{"compound": "YNaSe2", "space_group": "R-3m", "system": "-1.6% biaxial strain in the (0001) plane", "method": "PBEsol", "bulk modulus K [GPa]": 45}
{"compound": "HfTi2C3", "space_group": "I4/mmm", "method": "PET-OMAD-S (machine-learned potential)", "bulk modulus K [GPa]": 242}